rigid-ion Morse (force field) predicts that cubic BaTiO₃ (space group Pm-3m, cubic) has a polycrystalline shear modulus in the Voigt-Reuss-Hill approximation of 87.75 GPa, a modulus of elasticity (Hill average) of 223.2 GPa, a c11 of 227.5 GPa, a c12 of 130.5 GPa and a c44 of 130.5 GPa. Experimentally, BaTiO3 (Pm-3m) has a Young's modulus of 120 GPa (cubic, ceramic, above Tc), a C11 of 214 GPa (cubic), a C12 of 140 GPa (cubic) and a C44 of 108 GPa (cubic, single crystal, paraelectric phase). Experimentally, BaTiO3 (P4mm) has a shear modulus of 37 GPa (298 K).